DFT results

crystal, space group, system, method, remark, result
phi-Mn3Al10, -, "aluminum-site gallium (Ga_Al) (13-fold site), 1 in 20", DFT-HSE06, -, density of states within about 0.4 eV of the Fermi level 0.347 states/eV per atom; spin polarisation near the Fermi level -1.97 %; net spin moment of the cell 18.72 μB; largest spin moment on one atom 3.530 μB
CsRbAuP, No. 11, -, DFT-r2SCAN, -, calculated widest gap near the Fermi level 0.972 eV; calculated gap between filled and empty levels 0.972 eV
Ti2NbMoSe8, No. 8, "neutral missing selenium atom (v_Se) (site 6 of 8), 24-atom cell", rVV10, doubtful: it relaxed to a cell whose proportions differ from the given one's by over 8%, density of states within about 0.4 eV of the Fermi level 0.523 states/eV per atom; spin polarisation near the Fermi level 10.12 %; net spin moment of the cell 2.162 μB; largest spin moment on one atom 0.453 μB
FeCo2Ni, No. 156, "iron-site chromium (Cr_Fe) (next to 9 Fe and 3 Ni), 16.7% Cr", DFT-PBEsol, doubtful, density of states within about 0.4 eV of the Fermi level 1.169 states/eV per atom; spin polarisation near the Fermi level -31.33 %; net spin moment of the cell 27.3 μB; largest spin moment on one atom 2.255 μB
Sc4PdIn3, No. 123, "(110)-oriented surface, 9.3 Å film", DFT-HSE06, -, density of states within about 0.2 eV of the Fermi level 0.503 states/eV per atom
Sc2Pt4AlSi3, No. 115, "silicon-site germanium (Ge_Si) (8-fold site), 1 in 12", DFT-PBEsol, -, density of states within about 0.4 eV of the Fermi level 0.516 states/eV per atom
HfTaN, P4/nmm, "(100) surface, 6.5 Å film", DFT-PBEsol, -, density of states within about 0.2 eV of the Fermi level 0.658 states/eV per atom
Sr2IrZn, R3m, "La substituting for Sr (site 1 of 2), 1 in 14", r²SCAN+SOC, -, density of states within about 0.4 eV of the Fermi level 0.599 states/eV per atom